Computed values

Formula  Space group  System  Method  Remark  Result
wurtzite GaN  P6_3mc, No. 186  K substitutional on Ga, charge +1, spin 3/2, about Cs symmetry, nucleus: Ga with 4 N at 1.93 to 1.95 Å, 1.95 Å from the atom with the most spin  DD-PBE0 on HSE06 geometries  a state with opposed spins is lower; the ground state is unsure  ⁶⁹Ga quadrupole coupling constant 20.0 MHz; integrated spin magnetization in the atom's Voronoi volume -0.007 electrons
β-Ga2O3  -  Sn-Li pair (Sn_Ga–Li_Ga), charge 0, spin 1/2, on the Ga site with 6 O at a mean 2.00 Å and the Ga site with 6 O at a mean 2.00 Å, about C1 symmetry, nucleus: Ga with 6 O at 1.93 to 2.05 Å, 2.05 Å from the atom with the most spin  HSE  -  ⁶⁹Ga quadrupole coupling constant 19.7 MHz; η 0.45; integrated spin magnetization in the atom's Voronoi volume -0.006 electrons; s contribution to the site's PAW-sphere spin magnetisation -0.003 electrons; p-orbital spin population in the atom's PAW sphere -0.006 electrons
low quartz (SiO2)  -  Na-Ga pair (Na_i–Ga_Si), charge +1, spin 1/2, about C1 symmetry, nucleus: Ga with 4 O at 1.75 to 1.97 Å, part of the defect, 1.97 Å from the atom with the most spin  DD-PBE0 on HSE06 geometries  HSE06, which gave the structure, may spread the hole too far  ⁶⁹Ga quadrupole coupling constant 60.5 MHz; integrated spin magnetization in the atom's Voronoi volume -0.008 electrons
monoclinic ZrO2  -  N-Ga pair (N_O–Ga_Zr), charge +3, spin 1/2, on the O site with 3 Zr at a mean 2.09 Å, about C1 symmetry, nucleus: Ga with 4 O at 1.86 to 1.97 Å and 1 N at 1.94 Å, part of the defect, 1.94 Å from the atom with the most spin  r²SCAN on HSE06 geometries  -  ⁶⁹Ga quadrupole coupling constant 29.8 MHz; integrated spin magnetization in the atom's Voronoi volume 0.015 electrons
ZnGaInO4  P2/m, No. 10  N-N pair (N_O–N_O), Ga and Zn ordered in rows, charge +1, spin 1/2, on the O site with 2 Ga and 2 Zn at a mean 1.99 Å and the O site with 2 Ga and 2 Zn at a mean 1.99 Å, about C2h symmetry, nucleus: Ga with 5 O at 1.88 to 2.16 Å, 3.55 Å from the atom with the most spin, mean of 4 alike  PBEsol on HSE06 geometries  the sign means little, as η is near 1  ⁶⁹Ga quadrupole coupling constant -7.85 MHz
corundum (Al2O3)  -  Cu-Ga pair (Cu_i–Ga_Al), charge +2, spin 1/2, about C1 symmetry, nucleus: Ga with 6 O at 1.86 to 2.17 Å, part of the defect, 3.76 Å from the atom with the most spin  DD-PBE0 on HSE06 geometries  -  ⁶⁹Ga quadrupole coupling constant 15.6 MHz; integrated spin magnetization in the atom's Voronoi volume 0.002 electrons